First-principles data

clean GaN(10-10) slab, B atom (bonded to 3 F, and to N of the surface) of intact adsorbed BF3, coverage 1.01 × 10¹⁴ cm⁻²; r²SCAN+rVV10 (remark: partly dissociated, with a bond stretched by over 18%); shortest B–F bond length: 1.36 Å; maximum B–F bond length: 1.56 Å; adsorbate–surface B–N bond length: 1.55 Å; height h above the top non-H atom of the adsorbate-free slab: 1.5 Å